DFT results

crystal & space group & system & method & remark & result \\
\hline
rhombohedral Al7 As3 P2 Sb2 & No. 160 & - & AM05 & doubtful: it includes the strain energy of another functional's geometry & ΔE_f -0.3 eV/atom \\
trigonal Pt2 S1 Se5 V1 & No. 156 & antiferromagnetic order between adjacent (10-10) planes & rVV10 & - & calculated density 7.536 g/cm^3; mean distance to the closest neighbouring atom 2.532 Å \\
InGa2Al3As6 & P3m1 & +1.6% uniaxial strain along [11-20], other dimensions held & DD-r2SCANH & - & calculated band gap 1.3 eV \\
monoclinic Cd2 Hf1 N4 Zr1 & No. 10 & - & PBEsol & - & ΔE_f -0.8 eV/atom \\
orthorhombic N6 Sb4 Se1 & No. 58 & - & HSE06 & - & calculated band gap 1.2 eV \\
tetragonal Fe1 I4 & No. 121 & - & HSE06+D3(BJ) & doubtful: it relaxed to a cell whose proportions differ from the given one's by over 8% & density of states within about 0.2 eV of the Fermi energy 0.444 states/eV per atom; spin polarization around the Fermi energy 84.72 %; largest atomic spin magnetic moment 3.826 Bohr magnetons \\
monoclinic Cd2 Hg1 Mg1 S1 Te3 & No. 6 & fixed MgZn2HgSTe3 cell & MVS & - & calculated band gap 1.4 eV \\
monoclinic Cd4 S3 Se1 & No. 6 & - & r²SCAN & - & average volume per atom 26 Å3/atom \\
tetragonal Ag2 F8 Sr1 & No. 97 & - & LC-ωPBE & - & calculated band gap 9.4 eV \\
monoclinic Cd1 Mn1 Te2 & No. 8 & ε_biax = +2% in the (001) plane & SevenNet-0 (machine-learned potential) & - & average volume per atom 35 Å3/atom \\
orthorhombic Pb3 S1 Se1 Sn1 Te2 & No. 25 & ε_biax = -1.6% in the (001) plane & rMS-RPBEl & doubtful: the cells may differ in a second way, such as a distortion that only some of them made, so their differences needn't come from the stated change & calculated band gap 0.0 eV \\
orthorhombic Ba1 Ca1 O6 Ru2 & No. 31 & - & r²SCAN & - & density of states within about 0.4 eV of the Fermi energy 0.819 states/eV per atom \\
rhombohedral Bi2 Hf1 O6 Pb1 & No. 146 & - & DD-RSH-CAM & - & calculated band gap 3.7 eV \\
orthorhombic Ni1 Si2 Ti1 & No. 47 & fixed TiPtSi2 cell & PBEsol & - & lowest zone-center optical phonon frequency (negative if imaginary) -88.82 cm⁻¹ \\
orthorhombic Mo5 Ta6 W1 & No. 71 & - & MACE-MPA-0 (machine-learned potential) & - & ΔE_f -0.2 eV/atom \\
PdSiSe3 & C2/m & - & rev-vdW-DF2 & - & conduction-band effective mass 0.32 m0 \\
Hf3Ru4Zn & R-3m & +1% biaxial strain in the (0001) plane & HSE06 & - & density of states within about 0.2 eV of the Fermi energy 0.355 states/eV per atom; strain energy E_s 3.427 meV atom⁻¹; average in-plane normal stress (+ tensile, − compressive) 3.570 GPa \\
cubic Au2 Ga1 Mn1 & No. 225 & - & r²SCAN & - & total magnetic moment per atom 1.1 Bohr magnetons per atom \\
orthorhombic Au1 Pt5 & No. 65 & - & r²SCAN & - & ΔE_f 0.0 eV/atom \\
YPt2Ge2 & P4/nmm & at 12 GPa & PBEsol & - & lowest zone-center optical phonon frequency (negative if imaginary) 59.25 cm⁻¹ \\
trigonal Au7 Cu2 & No. 162 & - & SevenNet-l3i5 (machine-learned potential) & - & lowest zone-center optical phonon frequency (negative if imaginary) 38.20 cm⁻¹ \\
monoclinic C3 Ge2 In1 N1 Si1 & No. 6 & fixed GaSiGe2C3N cell & LDA & - & conduction-band effective mass 0.38 m0 \\
monoclinic Cd1 Hg2 S2 Se1 & No. 5 & - & AK13 & - & harmonic mean of the directional hole effective masses 1.145 m0 \\
tetragonal B1 C1 Hf4 & No. 109 & - & PBEsol & - & density of states within about 0.4 eV of the Fermi energy 0.741 states/eV per atom \\